Crystal  Space group  Case  Functional  Remark  Result
NiSi₂  Fm3̄m, #225  Cuᵢ diffusion  PBEsol on r2SCAN geometries  not checked against measurements  3D migration barrier 1.27 eV; solution energy at the highest saddle point, relative to bulk Cu 3.33 eV
HfC  Fm3̄m, #225  vacancy-mediated Mo diffusion, Hf-substitutional, in a pair with V_Hf, rich limits at Δμi = 0 or zero vacancy formation energy, whichever is reached first, without other compounds  optB86b-vdW on r2SCAN geometries  the same calculation in r2SCAN missed its lab check; a lower path may be missing; diffusion in real samples may be far faster  Hf-rich activation energy for diffusion via equilibrium vacancies 13.34 eV; C-rich activation energy for diffusion via equilibrium vacancies 11.92 eV
the 180° domain wall on (110) in polar orthorhombic (Pca21) Hf0.5Zr0.5O2  -  with the tetragonal pattern kept and the polar layers in register, cations ordered in planes that alternate along c  PBEsol  not checked against measurements  collective domain-wall motion barrier (one step, O crossing the cation plane) 572.4 mJ/m²; change in polarization across the wall, with oxygen crossing the cation plane 134.1 μC/cm2
sapphire (Al₂O₃)  -  La-vacancy pair (La_Al–V_O), spin magnetic moments of 0 and 1 μB in charge states 0 and -1, respectively  DD-r2SCAN  such values missed their lab check  Franck–Condon energy EFC in final charge state 0, from the ground-state geometry of initial charge state -1 1.34 eV; Huang–Rhys factor S for relaxation in charge state 0 from the geometry of charge state -1 28; effective harmonic phonon energy of the q = 0 potential energy curve in the 0/-1 configuration coordinate diagram 38 meV; Franck–Condon energy EFC in final charge state -1, from the ground-state geometry of initial charge state 0 1.38 eV; Huang–Rhys factor S for relaxation in charge state -1 from the geometry of charge state 0 29; effective harmonic phonon energy of the q = -1 potential energy curve in the 0/-1 configuration coordinate diagram 39 meV
first transition state in the aqueous cleavage of the Si-O bond of SiF-O at a corner of the cube Si8O12, whose other corners bear H (a cluster model of SiO2) by OH⁻  -  3 further explicit waters, etchant at 1 mol/L, associative path; at this point: Si-O forms  B3LYP-D4/C-PCM  -  distance between the central Si and the leaving O 1.616 Å; imaginary frequency magnitude 86 cm^-1; length of the partially formed Si-O bond 2.755 Å; attack angle relative to the bond to the leaving group 78 °
CdTe (F-43m) with N on 6.25% of the Te sites (9.0×10²⁰ cm⁻³)  -  periodic array of neutral dopants, at the undoped r2SCAN+rVV10 lattice, no spin-orbit coupling  TASK on r2SCAN geometries  not checked against measurements  ratio of doped to pristine band group velocity at the Fermi level, with supercell folding corrected for 0.91; unfolded spectral weight at the Fermi wave vector kF 91 %; N band character at EF 3.7 %; band weight on replaced host atom (undoped, at FS) 5.2 %
the gas-phase reaction MoH2Cp2 + Si(CH3)(OSiH3)3 → MoH2(CH3)Cp + Si(OSiH3)3(cyclo[CHCHCHCHCH])  -  second reactant: a molecular model of a methyl; surface modeled: a low-k organosilicate  transition-state theory with Eckart tunneling on ωB97M-V//ωB97X-D3(BJ)  not checked against measurements  log10 k_HPL at 100 °C (k in cm³/molecule/s) -63.2; log10 k_HPL at 200 °C (k in cm³/molecule/s) -53.3; log10 k_HPL at 300 °C (k in cm³/molecule/s) -46.9; log10 k_HPL at 400 °C (k in cm³/molecule/s) -42.3
bimolecular gas-phase exchange MoO₂I₂ + TiCl₄ → MoO₂ClI + TiCl₃I  -  -  PBE0-D3(BJ)//ωB97X-D3(BJ)  not checked against measurements  ΔHTS (298 K, singlet, step 1 of 2, vs. separated reactants) 12.9 kJ mol⁻¹
a bilayer of GaSe-type GaInS2 (S-Ga-In-S from the bottom) on PtSe2 in AbC AbbA stacking  -  sites lettered from the bottom, anions in capitals, strained to a common lattice  optB86b-vdW  not checked against measurements; sensitive to the choice of valence shells  d_int (distance between the layers' facing atomic planes) 2.915 Å
Ga3AlP4  P-43m  interstitial Fe, an ordered alloy  r2SCAN with HSE06 band edges  a lower state may be missing; less sure for a partly filled d or f shell  double donor level (+2/+1) above Ev 0.45 eV; double donor level (+2/+1) below Ec 1.84 eV; donor level (+1/0) above Ev 1.43 eV; donor level (+1/0) below Ec 0.86 eV
a bilayer of PtSSe (S-Pt-Se from the bottom) in AbC BcA stacking  -  sites lettered from the bottom, anions in capitals  r2SCAN+rVV10  -  d_int (distance between the layers' facing atomic planes) 3.101 Å; in-plane rigid-layer mode frequency 13.4 cm^-1; interlayer breathing mode frequency in the rigid-layer approximation 27.6 cm^-1
interstitial O near the a-ZrO₂/a-SiO₂ interface  -  0.8 Å from interface 1 in a-ZrO₂, bonded to 2 O for q = +2 and to 3 Zr for q = -2  TASK  one site in one model; a metastable level in HSE06; the defect moves or rebonds away from this site; not converged with the cell's size; its depth differs with its charge; the same calculation in HSE06 missed its lab check  (0/-1) charge transition level above the a-ZrO₂ VBM 1.66 eV; (-1/-2) charge transition level above the a-ZrO₂ VBM 0.48 eV
initially bare W(110) after adding 14.2 O per nm²  -  one impact of a neutral 15 eV Ar atom, incident along the normal, aimed at a point 0.1 Å from the middle of the widest gap between the top atoms, on a line that passes 1.47 Å from O 1.2 Å above the top and 1.59 Å from O 1.2 Å above the top, slab at 0 K, depths below the host's highest atom, negative above it  r2SCAN molecular dynamics  one trajectory, not a mean  projectile KE after 64.3 fs 4.76 eV; projectile KE after 77 fs 6.11 eV; projectile KE after 88.8 fs 6.33 eV; projectile KE after 100.6 fs 6.34 eV; projectile KE after 112.3 fs 6.33 eV
GaN (P63mc) with Sb on 2.78% of the N sites (1.2×10²¹ cm⁻³)  -  periodic array of neutral dopants, at the undoped r2SCAN lattice, no spin-orbit coupling  TASK on r2SCAN geometries  not checked against measurements  number of free charge carriers in the host bands per impurity atom 0.00
amorphous-phase TiSi₂O₆  -  one Xe atom, at one cell's bottleneck, in a ring of 3 Ti, 6 Si and 9 O atoms, centred 1.66 Å from the nearest atom of the undisturbed glass, closest contact Xe to Ti 2.81 Å  PBE0-D3(BJ) on r2SCAN+rVV10 geometries  not checked against measurements; a learned potential made the glass  permeation activation energy EP (maximum along the most favorable pathway through the glass, measured from the free gas) 2.27 eV; ETS − E_min for diffusion (TS: highest point of the easiest path through the glass, min: lowest-energy site) 2.56 eV
Cl-terminated Si₀.₅Ge₀.₅(100)-(2×1) (one Cl per dimer atom)  -  surface Si atom (bonded to Cl, Si and Ge, and to 2 O of the adsorbate; 1.3 Å below the adsorbate-free surface's top heavy atom) beside reacted H2O2 (split into 2 × OH (on Si)), adsorbate coverage of 0.82 per nm²  r2SCAN on r2SCAN+rVV10 geometries  one random arrangement of the alloy; other products may be lower  Bader atomic charge q(Si) in the electronic ground state 1.78 e; Q_Bader of Si (final state, incl. core-hole charge) 1.03 e
interstitial B at the coincidence interface of Al-terminated θ-CuAl2(001) with Ti(0001)  -  most stable interstitial site, one solute atom per 1.08 nm², matched at 3:15 surface cells, rotated by 15°, Ti strained by 0.1% and -3.6%  r2SCAN  not checked against measurements; an idealized interface, with no sites tried inside the Ti; the partner has distorted; may depend strongly on the coverage; the host has moments that may be an artifact; the interface was relaxed in a higher electronic state  energy of the segregated solute minus that of the solute at an interstitial site in bulk CuAl₂ -2.21 eV
amorphous In-Ga-Zn-O (In:Ga:Zn = 3:2:1)  -  O atom (bonded to 3 In and 1 Ga; 3.96 Å from the defect) at an O vacancy holding one H (charge -1; as H on metal; the missing O was bonded to 3 In; nearest metals In at 1.9 Å, In at 2.0 Å, In at 2.4 Å, In at 3.0 Å and Ga at 3.5 Å)  LAK on r2SCAN geometries  such values missed their lab check; a learned potential made the glass; metals trap two of the electrons, and in HSE06 such forms are almost never as stable as charge +1  NQCC C_Q for ¹⁷O 2.49 MHz
monoclinic HfO₂  -  La-Sc pair (La_Hf–Sc_Hf), charge -1, spin 1/2, about C1 symmetry, nucleus: La with 7 O at 2.23 to 2.47 Å, part of the defect, 2.35 Å from the atom with the most spin  PBEsol on HSE06 geometries  this charge is never the stable one  net unpaired spin inside the atomic Voronoi polyhedron 0.029 electrons
monoclinic ZrO₂  P2₁/c, #14  N-Sr pair (N_O–Sr_Zr), charge -1, on the O site with 3 Zr at 2.05 to 2.16 Å, atom: Sr with 6 O at 2.29 to 2.64 Å and 1 N at 2.68 Å, part of the defect  r2SCAN ΔSCF  such values missed their lab check, which had only other elements  Sr 3d XPS chemical shift vs. Sr on the Zr site (q = -2) 1.25 eV; initial-state component of the Sr 3d XPS chemical shift, referenced to strontium substituting for zirconium in the -2 charge state 1.23 eV; final-state component of the Sr 3d CLS (vs. Sr_Zr with q = -2) 0.02 eV
dissociation of adsorbed Si₃H₈ into adsorbed SiH₃SiH₂ and SiH₃ on the Si-terminated (112) surface of tetragonal MoSi₂ carrying 8.1 Cl atoms per nm²  -  periodic surface cell of 1.24 square nanometres  rev-vdW-DF2  the layer has a lower arrangement that the search missed; the surface itself rearranges; the layer rearranges into a higher form than its reference, and a lower one may exist; may include a further rebuilding of the surface; DFT didn't follow the whole path  length of the breaking Si-Si bond at the TS 2.52 Å; abs(ν_imag) at the TS, rigid slab 38 cm^-1; transition-state net Bader charge of the adsorbate -0.02 e; zero-point vibrational energy correction to the forward reaction barrier -0.06 eV
acac* → CH₃C(O)CHC(CH₂)O* + H* step on an Al-terminated NiAl(100) slab  -  acac: acetylacetonate  optB88-vdW//rev-vdW-DF2  not checked against measurements  energy change of the surface reaction, each species adsorbed on its own -0.81 eV
aqueous reaction Ti(OSiH₃)₂(OH)-OSiH₃ + F⁻ (Ti–O cleavage, Ti silicate cluster model)  -  3 additional explicit water molecules, 1 M etchant, pathway in which the metal first binds the incoming group  ωB97M-V/SMD//B3LYP-D4  this method missed its lab check; the vibrations don't confirm a saddle; includes the metal's uptake of water; the metal may hold too few waters; forms with a further bridge, which can be much lower, were left out  electronic energy of the third transition state (Ti–O bond breaking) with respect to the separated reactants -71.2 kJ mol⁻¹
amorphous In-Ga-Zn-O (In:Ga:Zn = 2:1:3)  -  In atom (bonded to 6 O; 3.56 Å from the defect) at interstitial H (charge +1; as a hydroxyl; nearest metals Zn at 2.4 Å, In at 2.5 Å, Zn at 2.7 Å, In at 2.7 Å and Ga at 3.0 Å)  HSE06 on r2SCAN geometries  such values missed their lab check, which had only other elements; a learned potential made the glass; includes a lasting rearrangement of the glass  nuclear quadrupole interaction constant C_Q(¹¹⁵In) 303 MHz
wurtzite AlN with Y on 8.33% of the cation sites  -  (0001) film at -2% biaxial strain, one quasi-random Al44Y4N48 cell  r2SCAN+rVV10  -  mean bond length of yttrium atoms 2.168 Å
α-cristobalite SiO2(101) with 2.4 OSiMe3 and 2.4 OH per nm²  -  C atom (in a molecule with no bond to the surface; bonded to 3 H and N; one of 4 alike) of intact adsorbed W(NtBu)2(NMe2)2, coverage 0.61 per nm²  r2SCAN on r2SCAN+rVV10 geometries  one of several forms of this termination  Bader atomic charge q(C) in the electronic ground state 0.33 e; Q_Bader of C (final state, incl. core-hole charge) -0.79 e; increase in the adsorbate's Bader electron population with the core hole (an overestimate of the charge transfer) 0.05; highest minus lowest initial-state C 1s core-level shift (CLS) among like atoms 0.36 eV
InP  -  native P interstitial (Pᵢ), spin magnetic moments of 0 and 1 μB in charge states +3 and +2, respectively  r2SCAN + one-dimensional multiphonon theory with HSE06 coupling  one charge is never the lowest (negative U); one vibration describes it poorly; such values missed their lab check badly, and real capture can be far faster  direct nonradiative multiphonon hole capture cross section at T = 300 K, initial charge state +2 9.5e-20 cm²
Ru(EtCp)(dmpd) adsorbed on Ru(10-15) precovered with 5.9 CO per nm²  -  1.69 nm² cell, dmpd: 2,4-dimethylpentadienyl  RPBE//rev-vdW-DF2  the same calculation in rev-vdW-DF2 missed its lab check on clean surfaces  adsorption energy, with more negative values meaning stronger binding 0.82 eV; ΔE_ads relative to the clean surface (positive = weaker adsorption) 2.36 eV
beta-Ga2O3  C2/m  Mg on Ga's site next to Si on Ga's site, in its lowest form at each charge  HSE06  the supercell may bias an open shell's anisotropy; not checked against measurements  Fermi level above EV at which the stable charge state changes between +1 and 0, for a hydrostatic volume change of -1.5% 0.470 eV; Fermi level above EV at which the stable charge state changes between +1 and 0, for a hydrostatic volume change of +1.5% 0.510 eV; defect level E(+1/0) − Ev, (001) biaxial strain of -2% 0.468 eV; defect level E(+1/0) − Ev, (001) biaxial strain of +2% 0.410 eV; defect level E(+1/0) − Ev, uniaxially stressed along [100] to -1% strain 0.492 eV; defect level E(+1/0) − Ev, uniaxially stressed along [100] to +1% strain 0.485 eV
atomic H adsorbed on Si-terminated CoSi2(111) precovered with 3.4 (EtCp) per nm²  -  1.49 nm² cell  optB88-vdW//rev-vdW-DF2  the same calculation in rev-vdW-DF2 missed its lab check on clean surfaces; the layer has a lower arrangement that the search missed; the clean surface's cell may differ in width  ΔE_ads relative to the clean surface (positive = weaker adsorption) -0.15 eV
anatase TiO₂  I4₁/amd, #141  Al-Y pair (Al_Ti–Y_Ti), charge -1, spin 1/2, about Cs symmetry, nucleus: O with 3 Ti at 1.92 to 2.00 Å, 2.69 Å from the atom with the most spin, mean of 2 alike  HSE06  this charge is never the stable one  principal component of A(¹⁷O) with the smallest absolute value -3.04 MHz; principal component of A(¹⁷O) with the second-largest magnitude -3.15 MHz; ¹⁷O HFC principal value Aii (greatest in magnitude) -20.5 MHz; core contribution to the ¹⁷O Fermi contact term 4.71 MHz
parallel bilayer of Bi2Se3 in AbCaB CaBcA stacking  -  registry given bottom first, anions in caps  HSE06 on r2SCAN+rVV10 geometries  not checked against measurements  calculated band gap Eg 1.06 eV